Q: What does r²SCAN give for ZrGa3 (space group Pm-3m)?
A: The crystallographic density Dx is 7.28 g/cm3, the cohesive energy Ec is 4.03 eV atom⁻¹ and the density of states at the Fermi level is 0.36 per eV per atom.

Task: estimate the r²SCAN result for Zr₁₅HfLu₁₆O₅₆ (space group Cm).
Answer: crystallographic density Dx 6.28 g/cm3, E_hull (compound itself excluded from the hull) 133 meV atom⁻¹ and cohesive energy Ec 7.32 eV atom⁻¹

Q: What does r2SCAN+rVV10 give for Cd₃Ta(H₂PO₃)₈·4H₂O (space group P1)?
A: The crystallographic density Dx is 3.20 g/cm3, the E_hull (compound itself excluded from the hull) is 87 meV atom⁻¹ and the cohesive energy Ec is 4.19 eV atom⁻¹.

Task: estimate the r²SCAN result for Eu₄H₉ (space group I4/mmm).
Answer: crystallographic density Dx 6.02 g/cm3, E_hull (compound itself excluded from the hull) -4 meV atom⁻¹, cohesive energy Ec 2.95 eV atom⁻¹ and density of states at the Fermi level 0.81 per eV per atom

Q: What does r²SCAN give for SnTa₃ (space group Pm3̄n)?
A: The crystallographic density Dx is 14.82 g/cm3, the E_hull (compound itself excluded from the hull) is 0 meV atom⁻¹, the cohesive energy Ec is 6.87 eV atom⁻¹ and the density of states at the Fermi level is 1.21 per eV per atom.

Task: estimate the r2SCAN+rVV10 result for SnGa₄Sb₂Se (space group I4̄).
Answer: crystallographic density Dx 5.42 g/cm3, E_hull (compound itself excluded from the hull) 58 meV atom⁻¹ and cohesive energy Ec 3.18 eV atom⁻¹

Task: estimate the r²SCAN result for Ti₆O (space group P3̄1m).
Answer: crystallographic density Dx 4.72 g/cm3, E_hull (compound itself excluded from the hull) 12 meV atom⁻¹, cohesive energy Ec 5.30 eV atom⁻¹ and density of states at the Fermi level 0.62 per eV per atom

Task: estimate the r2SCAN+rVV10 result for Bi₅GaZn₂ (space group Cm).
Answer: crystallographic density Dx 9.45 g/cm3, E_hull (compound itself excluded from the hull) 123 meV atom⁻¹, cohesive energy Ec 2.27 eV atom⁻¹ and density of states at the Fermi level 0.38 per eV per atom

Q: What does r²SCAN give for ErRh3Ge7 (space group R-3c)?
A: The crystallographic density Dx is 8.92 g/cm3, the E_hull (compound itself excluded from the hull) is 22 meV atom⁻¹ and the density of states at the Fermi level is 0.18 per eV per atom.

Q: What does r²SCAN give for Cd3BeTe4 (space group P-43m)?
A: The crystallographic density Dx is 5.61 g/cm3, the E_hull (compound itself excluded from the hull) is 32 meV atom⁻¹ and the cohesive energy Ec is 2.52 eV atom⁻¹.

Q: What does r2SCAN+rVV10 give for ZrCu₂Se₃ (space group C2/m)?
A: The crystallographic density Dx is 6.08 g/cm3, the E_hull (compound itself excluded from the hull) is -18 meV atom⁻¹ and the cohesive energy Ec is 4.60 eV atom⁻¹.

Task: estimate the r²SCAN result for Pt₄Mn (space group I4/m).
Answer: crystallographic density Dx 18.35 g/cm3, E_hull (compound itself excluded from the hull) 68 meV atom⁻¹, cohesive energy Ec 5.54 eV atom⁻¹ and density of states at the Fermi level 1.09 per eV per atom

Q: What does r²SCAN give for SrBiO2Cl (space group Cmcm)?
A: The crystallographic density Dx is 6.03 g/cm3, the E_hull (compound itself excluded from the hull) is -52 meV atom⁻¹ and the cohesive energy Ec is 4.44 eV atom⁻¹.

Task: estimate the r2SCAN+rVV10 result for In₃SbS₂ (space group Pmn2₁).
Answer: crystallographic density Dx 5.97 g/cm3, E_hull (compound itself excluded from the hull) 102 meV atom⁻¹, cohesive energy Ec 3.24 eV atom⁻¹ and density of states at the Fermi level 0.31 per eV per atom

Task: estimate the r²SCAN result for beta-ZnNi (space group Pm3̄m).
Answer: crystallographic density Dx 8.89 g/cm3, E_hull (compound itself excluded from the hull) 11 meV atom⁻¹, cohesive energy Ec 3.28 eV atom⁻¹ and density of states at the Fermi level 0.38 per eV per atom

Q: What does r²SCAN give for antifluorite Mg2Ge (space group Fm-3m)?
A: The crystallographic density Dx is 3.14 g/cm3, the E_hull (compound itself excluded from the hull) is -103 meV atom⁻¹ and the cohesive energy Ec is 2.79 eV atom⁻¹.
Measurements on it find a density of 3.09 g/cm³ (298 K).

Q: What does r²SCAN give for TaAg₃Te₄ (space group P4̄3m)?
A: The crystallographic density Dx is 6.29 g/cm3, the E_hull (compound itself excluded from the hull) is -51 meV atom⁻¹ and the cohesive energy Ec is 3.48 eV atom⁻¹.

Task: estimate the r2SCAN+rVV10 result for CuLiSe₂ (space group P2₁/c).
Answer: crystallographic density Dx 5.06 g/cm3, E_hull (compound itself excluded from the hull) 82 meV atom⁻¹ and cohesive energy Ec 3.34 eV atom⁻¹

Q: What does r²SCAN give for Ag₃TeS (space group P1̄)?
A: The crystallographic density Dx is 6.98 g/cm3, the E_hull (compound itself excluded from the hull) is 59 meV atom⁻¹, the cohesive energy Ec is 2.81 eV atom⁻¹ and the density of states at the Fermi level is 0.25 per eV per atom.

Task: estimate the r2SCAN+rVV10 result for MgCdZn2Se4 (space group I-4).
Answer: crystallographic density Dx 4.90 g/cm3, E_hull (compound itself excluded from the hull) 15 meV atom⁻¹ and cohesive energy Ec 3.11 eV atom⁻¹

Q: What does r²SCAN give for WKN₂ (space group I4̄2d)?
A: The crystallographic density Dx is 5.69 g/cm3, the E_hull (compound itself excluded from the hull) is 70 meV atom⁻¹, the cohesive energy Ec is 5.14 eV atom⁻¹ and the density of states at the Fermi level is 0.44 per eV per atom.

Task: estimate the r2SCAN+U result for NiCaSi₂O₆ clinopyroxene.
Answer: crystallographic density Dx 3.81 g/cm3 and E_hull (compound itself excluded from the hull) -15 meV atom⁻¹

Q: What does r2SCAN+rVV10 give for MgAu2F8 (space group P21/c)?
A: The crystallographic density Dx is 6.47 g/cm3, the E_hull (compound itself excluded from the hull) is -37 meV atom⁻¹ and the cohesive energy Ec is 3.43 eV atom⁻¹.

Task: estimate the r²SCAN result for AgIrF6 (space group R-3).
Answer: crystallographic density Dx 5.92 g/cm3, E_hull (compound itself excluded from the hull) -46 meV atom⁻¹ and cohesive energy Ec 3.51 eV atom⁻¹

Q: What does r2SCAN+rVV10 give for FeSn₁₆B₇F₅₆ (space group Cm)?
A: The crystallographic density Dx is 4.21 g/cm3, the E_hull (compound itself excluded from the hull) is 14 meV atom⁻¹ and the cohesive energy Ec is 4.62 eV atom⁻¹.

Q: What does r2SCAN+U give for SnCu₂₄Ba₇O₃₂ (space group Fmm2)?
A: The crystallographic density Dx is 5.40 g/cm3 and the E_hull (compound itself excluded from the hull) is 75 meV atom⁻¹.

Q: What does r²SCAN give for Li2Zn2TeO6 (space group C2/m)?
A: The crystallographic density Dx is 5.27 g/cm3, the E_hull (compound itself excluded from the hull) is 51 meV atom⁻¹ and the cohesive energy Ec is 3.95 eV atom⁻¹.

Task: estimate the r²SCAN result for CuEu₂H₆ (space group Fm3̄m).
Answer: crystallographic density Dx 6.55 g/cm3, E_hull (compound itself excluded from the hull) 71 meV atom⁻¹, cohesive energy Ec 2.90 eV atom⁻¹ and density of states at the Fermi level 0.39 per eV per atom

Q: What does r²SCAN give for Nb₆Zr₃₀C₃₅Cl (space group Cm) (treated as non-magnetic)?
A: The crystallographic density Dx is 6.72 g/cm3, the cohesive energy Ec is 7.58 eV atom⁻¹ and the density of states at the Fermi level is 0.187 per eV per atom.

Q: What does r²SCAN give for Th₅AsSe₄ (space group Immm)?
A: The crystallographic density Dx is 9.74 g/cm3, the E_hull (compound itself excluded from the hull) is 3 meV atom⁻¹, the cohesive energy Ec is 5.98 eV atom⁻¹ and the density of states at the Fermi level is 0.66 per eV per atom.

Q: What does r²SCAN give for VCdAgO₄ (space group Pnma)?
A: The crystallographic density Dx is 5.94 g/cm3, the E_hull (compound itself excluded from the hull) is -21 meV atom⁻¹ and the cohesive energy Ec is 4.60 eV atom⁻¹.

Task: estimate the r²SCAN result for Sc3MoN4 (space group I-43m).
Answer: crystallographic density Dx 5.47 g/cm3, E_hull (compound itself excluded from the hull) -35 meV atom⁻¹ and cohesive energy Ec 6.41 eV atom⁻¹